Calculated properties

CuS3SrY [Cmcm] by HSE06 => calculated energy gap 2.3 eV
Cs2NaS4V [P21/m] by HSE06 => calculated minimum vertical gap between the valence and conduction bands 2.70 eV, calculated Eg (with SOC) 2.64 eV
CFe3Ge [Cmcm] by r2SCAN => volume 11 Å³ per atom
Cl6Cu2Pu [P21/c] by r2SCAN+U+rVV10 => total magnetic moment per atom 0.4 μB per atom
Ag4Au3Pd [C2/m] by r2SCAN => unscreened Drude plasma energy 7.51 eV, smallest principal Drude plasma energy ħω_p 7.22 eV, −Re(ε)/Im(ε) at a wavelength of 633 nm 1.3, total solar absorptance of an opaque surface 24 %, luminous transmittance T_lum for a 10 nm thin film 41 %, energy width ΔE of the hyperbolic window 0.00 eV
Yb4Rh7Sb6 [Im-3m] by r2SCAN => d ln M/d ln V -0.38, bulk modulus 120 GPa
GeLiS7Y3 [P63] by r2SCAN => E_hull 0.0 meV/atom, cohesive energy Ec 5.03 eV per atom, calculated density 3.87 g/cc [expt.: density 3.962 g/cm³ (hexagonal, X-ray density)]
KGe2N3 [Cmc21] by r2SCAN => electron occupation of the 2p subshell per nitrogen atom 4.4, occupied N 2p band center relative to the valence band maximum -2.92 eV
CoHf4Ru3 [Pmmm] by r2SCAN => enthalpy of formation -0.7 eV per atom
C14H18BrNOS [P21] by r2SCAN+rVV10 => electron occupation of the 2p subshell per carbon atom 2.9, occupied C 2p band center relative to the valence band maximum -4.56 eV, electron occupation of the 1s subshell per hydrogen atom 0.7, occupied H 1s band center relative to the valence band maximum -5.23 eV, electron occupation of the 2p subshell per oxygen atom 4.7, occupied O 2p band center relative to the valence band maximum -3.25 eV
RuRh6Pd [P4/mmm] by r2SCAN => electron occupation of the 4d subshell per ruthenium atom 7.1, normalized first moment of the occupied Ru 4d projected density of states about EF -3.19 eV, electron occupation of the 4d subshell per rhodium atom 8.1, normalized first moment of the occupied Rh 4d projected density of states about EF -3.04 eV, electron occupation of the 4d subshell per palladium atom 9.2, normalized first moment of the occupied Pd 4d projected density of states about EF -3.41 eV
BInPtRh2 [P4/mmm] by r2SCAN => interband imaginary permittivity ε″ at 0.5 eV 18, interband imaginary permittivity ε″ at 0.75 eV 23, interband imaginary permittivity ε″ at 1 eV 37, interband imaginary permittivity ε″ at 1.25 eV 39, interband imaginary permittivity ε″ at 1.5 eV 36, interband imaginary permittivity ε″ at 2 eV 30
C3NO3Ti8 [R-3m] by r2SCAN => electron occupation of the 3d subshell per titanium atom 2.7, normalized first moment of the occupied Ti 3d projected density of states about EF -3.29 eV, electron occupation of the 2p subshell per carbon atom 3.4, normalized first moment of the occupied C 2p projected density of states about EF -4.07 eV, electron occupation of the 2p subshell per oxygen atom 5.0, normalized first moment of the occupied O 2p projected density of states about EF -6.98 eV
K2O12PuW3 [R-3m] by r2SCAN shifted to the HSE06 gap => refractive index in the long-wavelength limit 2.10, high-frequency dielectric constant 4.42, optical constant n at 589 nm 2.20, long-wavelength birefringence 0.117, Δn(589 nm) 0.163, Abbe no. 11
B4LaNi [I4/mmm] by r2SCAN => σ_abs/V for a small spherical nanoparticle in water at λ = 400–700 nm 17 μm²/μm³, σ_abs/V for a small spherical nanoparticle in water at λ = 700–1350 nm 6.1 μm²/μm³
F2N4Sr5Ta [Amm2] by r2SCAN => ratio of bulk modulus to shear modulus 2.29, longitudinal elastic wave velocity (vl) 4.52 km/s, vt 2.37 km/s, vm 2.65 km/s, Debye temperature 297 K, minimal lattice thermal conductivity (k_min) 0.73 W/mK
Sr3Rh4Bi4 [I-43m] by r2SCAN+rVV10 => calculated energy gap 0.0 eV
CrGeTi [P-62m] by r2SCAN => second-order elastic constant C11 257 GPa, second-order elastic constant C12 68.6 GPa, second-order elastic constant C13 74.4 GPa, second-order elastic constant C33 160 GPa, second-order elastic constant C44 103 GPa
AgSe2Sn2Te [Cmc21] by HSE06 => calculated Eg (with SOC) 0.00 eV
Mn4PuS8 [R-3m] by r2SCAN => Pu spin moment magnitude (with SOC) 4.52 Bohr magnetons, net spin moment with SOC 19.86 μB per formula unit
LaMo2O6 [P21] by r2SCAN+U shifted to the HSE06 gap => index of refraction along b at a wavelength of 589 nm 2.65, n(589 nm) at 13° from the a axis 2.16, principal index of refraction at λ = 589 nm with vibration direction 14° from c 2.71
AgTa4Te8 [R-3m] by r2SCAN+rVV10 => spectral reflectance R(λ) at 450 nm 30 %, spectral reflectance R(λ) at 550 nm 31 %, spectral reflectance R(λ) at 633 nm 37 %, spectral reflectance R(λ) at 650 nm 39 %
BaCuH3 [Cmc21] by r2SCAN => zz component of the Ba electric-field-gradient tensor in its principal axis system 9.14 ×10²¹ V/m², quadrupole asymmetry parameter for barium 0.25, unsigned quadrupole coupling constant (QCC) of Ba 52.2 MHz, Ba NQR frequency ν_NQR (highest line) 26.4 MHz, zz component of the Cu electric-field-gradient tensor in its principal axis system 2.10 ×10²¹ V/m², quadrupole asymmetry parameter for copper 0.94
C18H18CuN8O16 [P-1] by HSE06 => calculated minimum vertical gap between the valence and conduction bands 2.99 eV